Calculated properties

compound; method; one-dimensional rms displacement of Na atoms at 0 K [Å]; one-dimensional rms displacement of Ga atoms at 0 K [Å]; one-dimensional rms displacement of Ge atoms at 0 K [Å]; one-dimensional rms displacement of O atoms at 0 K [Å]; one-dimensional rms displacement of Br atoms at 0 K [Å]
Na4Ga3Ge3O12Br sodalite; r2SCAN; 0.068; 0.040; 0.038; 0.062; 0.057